{"compound": "Cd1 S3 Zr1", "space_group": "#167", "method": "DFT-PBEsol", "remark": "doubtful", "avg. NN distance rNN [angstrom]": 2.488}
{"compound": "(001)-oriented sodium sulfate-V surface", "system": "thickness t = 15.4 Å", "method": "SCAN", "ionization potential [eV]": 7.40}